β-gallia, (In_Ga + V_Ga) complex, charge -2, spin 1/2, on the Ga site with 4 O at a mean 1.84 Å and the Ga site with 6 O at a mean 2.00 Å, about Cs symmetry, nucleus: Ga with 4 O at 1.83 to 1.87 Å, 3.23 Å from the atom with the most spin, mean of 2 alike
functional: PBEsol on HSE06 geometries
remark: the isotropic part lacks core polarization
gallium-69 contact hyperfine constant: -4.95 MHz
anisotropic part (A∥ − a_iso)/2 of the ⁶⁹Ga hyperfine interaction: 0.39 MHz

gallium(III) phosphide, point defect P_Ga, charge +1, spin 1/2, about C3v symmetry, nucleus: Ga with 4 P at 2.36 Å, 5.87 Å from the atom with the most spin, mean of 3 alike
functional: r²SCAN on HSE06 geometries
remark: the isotropic part lacks core polarization; in a test radical the isotropic part was over 25% off the all-electron value
gallium-69 contact hyperfine constant: 40.2 MHz
anisotropic part (A∥ − a_iso)/2 of the ⁶⁹Ga hyperfine interaction: 2.11 MHz

indium gallium zinc oxide (space group P2/m), (Li_Zn + Mg_Zn) complex, Ga and Zn ordered in rows, charge +1, spin 1, about Cs symmetry, nucleus: Ga with 5 O at 1.87 to 2.12 Å, 1.92 Å from the atom with the most spin, mean of 2 alike
functional: DD-PBE0 on HSE06 geometries
remark: the isotropic part lacks core polarization
gallium-69 contact hyperfine constant: -40.8 MHz
anisotropic part (A∥ − a_iso)/2 of the ⁶⁹Ga hyperfine interaction: -0.59 MHz

zinc-blende GaAs (space group F-43m), As on Ga's site next to Ga on As's site, charge -1, spin 1/2, about C3v symmetry, nucleus: Ga with 4 As at 2.45 to 2.46 Å, 9.32 Å from the atom with the most spin
functional: DD-PBE0 on HSE06 geometries
remark: this charge is never the stable one; rough, as it's sensitive to the k-mesh; the isotropic part lacks core polarization
gallium-69 contact hyperfine constant: 19.1 MHz
anisotropic part (A∥ − a_iso)/2 of the ⁶⁹Ga hyperfine interaction: 0.21 MHz

gallium(III) nitride, (Mn_Ga + Sc_Ga) complex, charge 0, spin 2, about Cs symmetry, nucleus: Ga with 4 N at 1.93 to 1.96 Å, 3.22 Å from the atom with the most spin, mean of 2 alike
functional: DD-PBE0 on HSE06 geometries
remark: the isotropic part lacks core polarization
gallium-69 contact hyperfine constant: 19.3 MHz
anisotropic part (A∥ − a_iso)/2 of the ⁶⁹Ga hyperfine interaction: 1.46 MHz

elemental silicon, (Ga_Si + Pt_Si) complex, charge 0, spin 1/2, about Cs symmetry, nucleus: Ga with 3 Si at 2.39 to 2.41 Å and 1 Pt at 2.50 Å, part of the defect, 2.5 Å from the atom with the most spin
functional: DD-PBE0 on HSE06 geometries
remark: the isotropic part lacks core polarization
gallium-69 contact hyperfine constant: -34.4 MHz
anisotropic part (A∥ − a_iso)/2 of the ⁶⁹Ga hyperfine interaction: 3.65 MHz

α-Al2O3 (space group R-3c), C on Al's site next to Ga on Al's site, charge 0, spin 1/2, about C1 symmetry, nucleus: Ga with 6 O at 1.79 to 2.23 Å, part of the defect, 3.18 Å from the atom with the most spin
functional: DD-PBE0 on HSE06 geometries
remark: this charge is never the stable one; the isotropic part lacks core polarization
gallium-69 contact hyperfine constant: 54.2 MHz
anisotropic part (A∥ − a_iso)/2 of the ⁶⁹Ga hyperfine interaction: 3.02 MHz